C2N2H5Cl [Cmc2_1, No. 36] by HSE06+D3 (remark: doubtful) -> hole effective mass mh* harmonically averaged over directions 6.631 m0
ScCo4Sb2 [P42/mnm], (100) surface, 10.9 Å film by DFT-LDA -> DOS near EF (about ±0.2 eV) 1.479 states/eV per atom, spin polarization P close to the Fermi level -50.09 %, max. atomic spin moment ms 1.691 μB
HfZr3V3N7 [R3m], Sn substituting for V (site 1 of 3), 16.7% Sn by r2SCAN meta-GGA -> volumetric strain based on volume per atom 7.713 %
LaYPd6 [P4/mmm], neutral Y-on-Pd antisite (next to 8 Pd and 4 Y), 32-atom cell, from the pure elements by LAK (remark: doubtful: it includes the strain energy of another functional's geometry) -> defect formation enthalpy ΔHf 1.67 eV